Simulation summary

Q: What does HSE06 give for Ni3Au2CuSn6 (space group P-31m)?
A: The electronic density of states near the Fermi level (within about 0.4 eV) is 0.336 states/eV per atom.

Q: What does PBEsol give for Sb substituting for Au in A15 V₃Au (x_Sb = 25%)?
A: The electronic density of states near the Fermi level (within about 0.4 eV) is 1.234 states/eV per atom.